First-principles data

Compound & System & Theory & Remark & Interfacial N–Si contact density (N in the film, Si in the electrode) [per nm²] & Minimum d(N–Si) across the interface (film N, electrode Si) [angstrom] & Mean interfacial bond length between film N and electrode Si [angstrom] & Interfacial N–W contact density (N in the film, W in the electrode) [per nm²] & Minimum d(N–W) across the interface (film N, electrode W) [angstrom] & Mean interfacial bond length between film N and electrode W [angstrom] \\
\hline
wurtzite Al0.86B0.14N(0001) thin film sandwiched between WSi2(110) electrodes under short-circuit conditions & 8 cation planes thick, ordered alloy with zigzag chains of the rarer cation, tetragonal WSi2 strained to fit the film, single domain, at the interface that the polarization points away from & r2SCAN+rVV10 & not checked against measurements; an interface reacted & 5.4 & 1.80 & 1.84 & 7.2 & 2.29 & 2.36 \\